Within r²SCAN+D3(BJ), Hf substituting for Bi in BiIn3Se6 [P21/m] (1 in 4) is found to have an a-axis lattice constant of 11.04 Å, a b lattice parameter of 4.057 Å, a cell parameter along the c axis of 13.12 Å, a ⟨dNN⟩ (dopant site, 7-fold coordination) of 2.774 Å and a relative change in volume per atom of 0.128 %.

Within HSE12s, Ag4Hg2SiGeS8 [No. 6] (remark: doubtful: it includes the strain energy of another functional's geometry) is found to have a mixing enthalpy with respect to Pmn21 Ag2HgSiS4 and Pmn21 Ag2HgGeS4 of 0.364 meV atom⁻¹.